Computed values

[PBEsol] (001) pyrite-type tin dioxide surface, 5.1 Å slab: calculated band gap = 1.20 eV; vs experiment: bulk SnO2 (rutile, P42/mnm): band gap 3.6 eV (direct, low temperature)
[RPBE] (010) ordered W0.5Mo0.5Ge0.5Si1.5 surface in Amm2, no. 38, 6.8 Å slab: calculated band gap = 0.00 eV
[PBE] PbFCl-type calcium hydride bromide, nanosheet, 2-layer: calculated band gap = 4.18 eV
[PBE] osmium diselenide (OsSe2) in Pa-3, no. 205, (001) surface, 11.9 Å slab: calculated band gap = 0.15 eV